compound & space group & case & functional & remark & result \\
\hline
triclinic In₂GaBNP₃ & P1 & - & DFT (PBEsol) & doubtful: the gap is so narrow that the bands may be inverted & hole eff. mass (directional harmonic avg.) 0.214 m_e \\
orthorhombic Y₃GaS₆ & Cmc2₁ & - & DFT (r2SCAN) & doubtful & hole eff. mass (directional harmonic avg.) 0.628 m_e \\
orthorhombic SnGe₂Se₂Te & Cmc2₁ & - & DFT (r2SCAN) & - & hole eff. mass (directional harmonic avg.) 0.131 m_e \\
orthorhombic Y₃Sc₂InN₆ & Cmmm & - & r2SCAN+D3(BJ)-ATM & - & hole eff. mass (directional harmonic avg.) 0.367 m_e \\
trigonal CuI & P3̄m1 & atomically thin sheet, 1 monolayer & v2-sregTM & - & hole eff. mass (directional harmonic avg.) 0.596 m_e \\
monoclinic Li₃AlGa₂O₆ & C2/m & - & AK13 & doubtful & hole eff. mass (directional harmonic avg.) 2.078 m_e \\
chalcopyrite AgGaSe₂ & I4̄2d & - & DFT (r2SCAN) & - & hole eff. mass (directional harmonic avg.) 0.248 m_e \\
monoclinic Sn₂ZrF₈ & C2/m & - & hybrid DFT (HSE06) & - & hole eff. mass (directional harmonic avg.) 1.145 m_e \\
In4AlPAs4 & I-4m2 & - & OFR2 & - & hole eff. mass (directional harmonic avg.) 0.077 m_e \\
KGaH2 & Cmcm & - & r2SCAN+D3(BJ)-ATM+SOC & doubtful & hole eff. mass (directional harmonic avg.) 0.300 m_e \\
rhombohedral TlO₃Cl & R3m & - & BEEF-vdW & doubtful: it relaxed to a cell whose proportions differ from the given one's by over 8% & hole eff. mass (directional harmonic avg.) 7.460 m_e \\
monoclinic ScIn₂Al₂N₅ & Cm & - & hybrid DFT (HSE06) & doubtful & hole eff. mass (directional harmonic avg.) 1.307 m_e \\
Mg6Zn3HgS2Te8 & Cm & - & hybrid DFT (HSE06) & - & hole eff. mass (directional harmonic avg.) 0.360 m_e; ΔH_mix relative to Mg₃Zn₂STe₄ (R3m) and Mg₃Hg₂STe₄ (R3m) -2.951 meV/atom \\
monoclinic RbK₃Te₂Br₈I₄ & Pm & - & DFT (r2SCAN) & - & hole eff. mass (directional harmonic avg.) 1.243 m_e; ΔH_mix relative to K₂TeBr₄I₂ (C2/m) and Rb₂TeBr₄I₂ (C2/m) 1.012 meV/atom \\
rhombohedral MgAsSe₃ & R3̄ & - & rev-vdW-DF2 & doubtful & hole eff. mass (directional harmonic avg.) 0.852 m_e \\
orthorhombic SrCa₃Ge₂ & Pmc2₁ & - & DFT (r2SCAN) & - & hole eff. mass (directional harmonic avg.) 0.406 m_e \\
monoclinic Sb₆Se₆TeS₂ & Cm & - & r2SCAN+D3(BJ) & - & hole eff. mass (directional harmonic avg.) 0.276 m_e; ΔH_mix relative to Sb₂Se₂Te (R3m) and Sb₂Se₂S (R3m) 2.199 meV/atom \\
ZrBrCl & P21/m & sheet, 2 layers & DFT-LDA & - & hole eff. mass (directional harmonic avg.) 0.793 m_e \\
monoclinic Ca₄Al₃GaO₁₀ & Cm & - & DFT (PBEsol) & doubtful & hole eff. mass (directional harmonic avg.) 1.286 m_e \\
CaZnS2 & Pmmn & - & DFT (PBEsol) & - & hole eff. mass (directional harmonic avg.) 0.467 m_e \\
SnO & Pca21 & - & rVV10 & - & hole eff. mass (directional harmonic avg.) 1.186 m_e \\
orthorhombic BaBiLiSSe₂ & Cmcm & - & DFT (PBEsol) & - & hole eff. mass (directional harmonic avg.) 0.343 m_e \\
rhombohedral Ba₂SrSi₃O₉ & R3̄m & - & DFT (r2SCAN) & - & hole eff. mass (directional harmonic avg.) 1.874 m_e; ΔH_mix relative to BaSiO₃ (R3̄m) and SrSiO₃ (R3̄m) 12.55 meV/atom \\
monoclinic Ga₂Se₃S₂ & Cm & - & HLE17 & - & hole eff. mass (directional harmonic avg.) 1.477 m_e \\
monoclinic CrPS₃Te & C2/m & atomically thin sheet, 1 monolayer & DFT (r2SCAN) & - & hole eff. mass (directional harmonic avg.) 1.620 m_e; highest spin magnetic moment among all atomic sites 2.889 μB \\
RhBr3 & C2/m & sheet, 4 layers & rVV10 & - & hole eff. mass (directional harmonic avg.) 1.531 m_e \\
orthorhombic La₂OSe₂ & Cmcm & - & DFT (PBEsol) & doubtful & hole eff. mass (directional harmonic avg.) 0.659 m_e \\
Mg2CdHf3N6 & P31m & - & hybrid DFT (HSE06) & - & hole eff. mass (directional harmonic avg.) 0.506 m_e; ΔH_mix relative to MgHfN₂ (P3m1) and CdHfN₂ (P3m1) -1.685 meV/atom \\
Hf2ZrS3Se3 & P31m & sheet, 1 layer & rVV10 & - & hole eff. mass (directional harmonic avg.) 0.212 m_e \\
ScIn2N3 & P-3m1 & - & DFT (PBEsol) & - & hole eff. mass (directional harmonic avg.) 0.406 m_e; G_Hill 110.0 GPa; polycrystalline Young's modulus (Hill) 276.7 GPa; c11 365.9 GPa; c12 113.0 GPa \\
monoclinic KRb₅Au₂Br₄ & C2/m & - & DFT (PBEsol) & doubtful & hole eff. mass (directional harmonic avg.) 2.457 m_e \\
rhombohedral LiMgH₃ & R3̄ & - & vdW-DF-cx & doubtful & hole eff. mass (directional harmonic avg.) 1.152 m_e \\